Sc3CoC4 (Immm), (001) surface / DFT (r2SCAN) / work function: 2.0 eV
YMn₄Al₈ (I4/mmm) / DFT (r2SCAN) / atomic volume: 15 Å³ per atom
Sr₂NdMn₂O₇ (I4/mmm) / r2SCAN+DMFT at 600 K (remark: 4f levels left out) / smaller of the magnetic-ion shares of the valence and conduction band edge states in DMFT, taken as 0 when no gap exists or a wide band sets it: 0.00 %
rhombohedral AlF₃, ion: F, by: vacancy, directions: 1 / a search for hops corrected in HSE06 (with a learned potential, which alone relaxed some or all structures) / HSE06 migration energy for vacancy-mediated F diffusion along the most favorable pathway: 0.59 eV
LaCo₉Si₄ (100) surface (I4/mcm) / DFT (r2SCAN) / surface formation energy: 2.2 J/m²
Ti₁₅VO₂₄ (P1) / DFT (r2SCAN) / calculated band gap: 0.0 eV
Fe10AlB3 (Fm-3m) / DFT (r2SCAN) / magnetization M: 1.7 μ_B/atom
Nd₂MgZnAs₂O₂ (P4̄m2) / r2SCAN+rVV10 / atomic volume: 19 Å³ per atom